DFT results

cubic LaMg$_3$(110)/cubic lanthanum zirconate (110)
functional: r2SCAN+rVV10 with HSE06 band edges
remark: this method failed a lab check: a barrier's change between two metals on one substrate
n-type Schottky barrier: 1.09 eV
p-type Schottky barrier: 4.46 eV

hexagonal ThNi$_2$(10$\bar{1}$1)/orthorhombic indium(I) iodide (111)
functional: r2SCAN+rVV10 with HSE06 band edges
remark: this method failed a lab check: a barrier's change between two metals on one substrate
n-type Schottky barrier: 0.80 eV
p-type Schottky barrier: 0.62 eV

monoclinic Cu$_6$Sn$_5$(001)/orthorhombic silicon disulfide (110)
functional: r2SCAN+rVV10 with HSE06 band edges
remark: this method failed a lab check: a barrier's change between two metals on one substrate
n-type Schottky barrier: 0.85 eV
p-type Schottky barrier: 3.03 eV

platinum(111)/rock salt-type potassium bromide (110) interface
functional: r2SCAN+rVV10 with HSE06 band edges
n-type Schottky barrier: 2.95 eV

orthorhombic nickel monosilicide (111)/cubic cadmium selenide (100)
functional: r2SCAN+rVV10 with HSE06 band edges
remark: this method failed a lab check: a barrier's change between two metals on one substrate
n-type Schottky barrier: 0.07 eV
p-type Schottky barrier: 1.32 eV

lead(111)/1L-MoTe$_2$ contact
functional: r2SCAN+rVV10 with HSE06 band edges
remark: this method failed a lab check: a barrier's change between two contacts, against spectra
n-type Schottky barrier: 0.499 eV
p-type Schottky barrier: 0.877 eV

tetragonal iron palladium (001)/monoclinic Gd$_3$BiO$_3$(100)
functional: r2SCAN+rVV10 with HSE06 band edges
remark: this method failed a lab check: a barrier's change between two metals on one substrate; 4f levels left out
n-type Schottky barrier: 0.95 eV
p-type Schottky barrier: -0.33 eV

4H-SiC/a-Nb$_{0.6}$Y$_{0.4}$O$_{1.8}$N$_{0.2}$ interface
functional: r2SCAN with hybrid band edges
remark: a learned potential made the glass; this method failed a lab check: barrier for electrons
E$_c$(insulator) - E$_c$(semiconductor): -0.646 eV

Mg$_2$Cu/gallium nitride (0001) stack
functional: r2SCAN with HSE06 band edges
remark: this method failed its lab check
n-type Schottky barrier: 1.04 eV
p-type Schottky barrier: 2.11 eV

amorphous Ga0.7Ba0.3O1.35 on Si
functional: r2SCAN with hybrid band edges
remark: a learned potential made the glass; this method failed its lab check
E$_c$(insulator) - E$_c$(semiconductor): 0.167 eV
E$_v$(semiconductor) - E$_v$(insulator): 3.78 eV

tetragonal tungsten disilicide (101)/rhombohedral lithium tantalate (11$\bar{2}$0)
functional: r2SCAN+rVV10 with HSE06 band edges
remark: this method failed a lab check: a barrier's change between two metals on one substrate
n-type Schottky barrier: 0.96 eV
p-type Schottky barrier: 4.28 eV

Pm-3m HfRu(110) on Pnma Ca2Sn(100)
functional: r2SCAN+rVV10 with HSE06 band edges
remark: this method failed a lab check: a barrier's change between two metals on one substrate
n-type Schottky barrier: 0.26 eV
p-type Schottky barrier: 0.12 eV

trigonal zirconium ditelluride (0001)/cubic SnF$_3$(111)
functional: r2SCAN+rVV10 with HSE06 band edges
remark: this method failed a lab check: a barrier's change between two metals on one substrate
n-type Schottky barrier: 1.95 eV
p-type Schottky barrier: 2.02 eV

silver(111)/ilmenite-type magnesium titanate (0001) interface
functional: r2SCAN+rVV10 with HSE06 band edges
n-type Schottky barrier: 2.48 eV

R-3m HgIn(01-12) on R-3m BaTiF6(01-12)
functional: r2SCAN+rVV10 with HSE06 band edges
remark: this method failed a lab check: a barrier's change between two metals on one substrate
n-type Schottky barrier: 0.53 eV
p-type Schottky barrier: 6.10 eV

niobium(110)/K-terminated cubic perovskite-type potassium magnesium fluoride (001) interface
functional: r2SCAN+rVV10 with HSE06 band edges
remark: the interface didn't stay intact
n-type Schottky barrier: 3.05 eV

cubic tetrairon nitride (110)/cubic cadmium telluride (110)
functional: r2SCAN+rVV10 with HSE06 band edges
remark: this method failed a lab check: a barrier's change between two metals on one substrate
n-type Schottky barrier: 0.16 eV
p-type Schottky barrier: 1.13 eV

C2/m CuAl(11-2) on P21/c SrBiO3(10-1)
functional: r2SCAN+rVV10 with HSE06 band edges
remark: this method failed a lab check: a barrier's change between two metals on one substrate
n-type Schottky barrier: 0.18 eV
p-type Schottky barrier: 0.91 eV

lanthanum monogermanide/N-terminated diamond(110) stack
functional: r2SCAN with HSE06 band edges
remark: this method failed its lab check
n-type Schottky barrier: 2.75 eV
p-type Schottky barrier: 2.54 eV

platinum(001)/titanium dioxide (101) (anatase type) interface
functional: r2SCAN+rVV10 with HSE06 band edges
n-type Schottky barrier: 0.59 eV
measured: Pt on TiO2 (rutile): Schottky barrier for electrons = 0.5 eV (n-type, in air)

Pm-3m AuZn(110) on P-4m2 InGaP2(112) [zincblende (110)]
functional: r2SCAN+rVV10 with HSE06 band edges
remark: this method failed a lab check: a barrier's change between two metals on one substrate
n-type Schottky barrier: 0.92 eV
p-type Schottky barrier: 0.86 eV

titanium digermanide/c-BN(001) stack
functional: r2SCAN with HSE06 band edges
remark: this method failed its lab check
n-type Schottky barrier: 3.54 eV
p-type Schottky barrier: 2.25 eV

titanium monosilicide/gallium nitride (0001) stack
functional: r2SCAN with HSE06 band edges
remark: this method failed its lab check
n-type Schottky barrier: 0.45 eV
p-type Schottky barrier: 2.70 eV

platinum(100)/1L-SnS contact
functional: r2SCAN+rVV10 with HSE06 band edges
remark: the sheet didn't stay whole; this method failed a lab check: a barrier's change between two contacts, against spectra
n-type Schottky barrier: 0.956 eV
p-type Schottky barrier: 1.182 eV

lead(111)/TiO2-terminated cubic perovskite-type barium titanate (001) interface
functional: r2SCAN+rVV10 with HSE06 band edges
n-type Schottky barrier: 0.02 eV

Be(0001) on Ga2O3(100) (β-gallia structure)
functional: r2SCAN+rVV10 with HSE06 band edges
n-type Schottky barrier: 0.65 eV

Cmc21 WP2(111) on P3121 Te(10-10)
functional: r2SCAN+rVV10 with HSE06 band edges
remark: this method failed a lab check: a barrier's change between two metals on one substrate
n-type Schottky barrier: 0.42 eV
p-type Schottky barrier: 0.00 eV

hexagonal ruthenium(0001)/cubic gallium nitride (110)
functional: r2SCAN+rVV10 with HSE06 band edges
remark: this method failed a lab check: a barrier's change between two metals on one substrate
n-type Schottky barrier: 0.98 eV
p-type Schottky barrier: 2.03 eV
measured: Ru on GaN: Schottky barrier for electrons = 0.73 eV (n-type, Pt/Ru bilayer contact, I-V)

niobium monoxide/gallium arsenide (001) stack
functional: r2SCAN with HSE06 band edges
remark: this method failed its lab check
n-type Schottky barrier: 0.75 eV
p-type Schottky barrier: 0.48 eV

LaNi$_3$/aluminum nitride (000$\bar{1}$) stack
functional: r2SCAN with HSE06 band edges
remark: this method failed its lab check
n-type Schottky barrier: 2.79 eV
p-type Schottky barrier: 2.82 eV

Ni$_3$Ga/SiGe(001) stack
functional: r2SCAN with HSE06 band edges
remark: this method failed its lab check
n-type Schottky barrier: 0.84 eV
p-type Schottky barrier: 0.19 eV

ruthenium(0001)/Mg-terminated cubic perovskite-type potassium magnesium fluoride (001) interface
functional: r2SCAN+rVV10 with HSE06 band edges
n-type Schottky barrier: 4.54 eV